Np2OCl8 (Immm) | r2SCAN+rVV10 | formation energy from the elements -2.0 eV per atom
Pd8AlP2 (C2/m) | r²SCAN | formation energy from the elements -0.6 eV per atom
Pt<sub>5</sub>Cu<sub>4</sub>Zn (#123) | r²SCAN | formation energy from the elements -0.3 eV per atom
Li2V(AsO4)(CO3) (P21/m) | r²SCAN | formation energy from the elements -1.9 eV per atom
Mg<sub>4</sub>PdGa<sub>2</sub> (#65) | r²SCAN | formation energy from the elements -0.3 eV per atom
ZrTiSi (#139) | r²SCAN | formation energy from the elements -0.8 eV per atom
ZrH<sub>2</sub>S (#160) | r²SCAN | formation energy from the elements -1.0 eV per atom
AgIn (#12) | r²SCAN | formation energy from the elements 0.0 eV per atom
AgSb (P-1) | r²SCAN | formation energy from the elements 0.1 eV per atom
Cs<sub>4</sub>NaNp<sub>3</sub>O<sub>12</sub> (#71) | r²SCAN | formation energy from the elements -2.7 eV per atom
U<sub>3</sub>TiSb<sub>5</sub> (#193) | r2SCAN+rVV10 | formation energy from the elements -0.7 eV per atom
RbTl2HoCl6 (R3) | r2SCAN+rVV10 | formation energy from the elements -2.0 eV per atom